| formula | system | functional | remark | result |
|---|---|---|---|---|
| the reaction HCOOH* → CHOH* + O* on Ru(0001) precovered with 1.3 chd per nm² | 1.59 nm² cell, chd: 1,3-cyclohexadiene | rev-vdW-DF2 | not checked against measurements; an adsorbed state may be short-lived; the search may have missed a lower arrangement of the layer | reaction energy relative to isolated adsorbed species, without coadsorbate interactions -0.66 eV |
| the reaction SiHCl3* → SiHCl2* + Cl* on Si-terminated CoSi2(111) precovered with 1.8 PF3 per nm² | 1.12 nm² cell | rev-vdW-DF2 | not checked against measurements | reaction energy relative to isolated adsorbed species, without coadsorbate interactions -0.60 eV |
| reaction Ni(EtCp)2* + H* → Ni(EtCp)* + EtCpH* on Al-terminated NiAl(100) | EtCpH: 1-ethylcyclopentadiene | r2SCAN+rVV10//rev-vdW-DF2 | this method puts whole depositions too far uphill | reaction energy relative to isolated adsorbed species, without coadsorbate interactions -3.45 eV |
| Si₂N₂O in the amorphous state | reaction Si-N + CH3OH → Si-OCH3 + H-N of one molecule with one Si-N bond, mean from a sample of 3 typical bonds | rev-vdW-DF2 on r2SCAN+rVV10 geometries | the same calculation in r2SCAN+rVV10 missed its lab check on reaction energies; a learned potential made the glass; at some sites the attacked bond doesn't fully break | ΔrE relative to the infinitely separated molecule and glass, negative if exoergic 2.17 eV |